* O_i in amorphous InGaZnO4 with a low mass density of 5.24 g/cm³, site whose relaxed geometry at charge 0 is a peroxide anion, neighbors In at 2.18 and 2.21 Å for one O, Ga at 1.96 Å and In at 2.22 Å for its partner, EF at the bottom of the conduction band, ½O2 as reference: HISS (remark: a learned potential made the glass; not checked against measurements, and a related check on crystals missed; a single hole may be bound too weakly; one site in one model; a lower form of another sort isn't counted) formation energy of the defect in the -1 charge state -0.44 eV
* amorphous SiO2 film surface with an areal OH density of 4.1/nm², reaction [C2H3O2]* + Mo(NtBu)2(NMe2)2 → NMe2* + [C2H3O2]Mo(NtBu)2(NMe2) (Mo(NtBu)2(NMe2)2 = bis(tert-butylimido)bis(dimethylamido)molybdenum) at a full inhibitor layer of acetic acid (bound by AcOH + OH* → C2H3O2* + H2O; 3.4 per nm²), less one molecule per cell,, A = 1.45 nm² per cell: rev-vdW-DF2//r²SCAN+rVV10 (remark: not checked against measurements; one patch of a glass that a learned potential made; the slab has a lower form) reaction energy from the separated reactants to the adsorbed products -0.89 eV